First-principles data

crystal  method  calculated electronic band gap [eV]
rorisite (CaClF)  GW (G0W0@r²SCAN)  9.3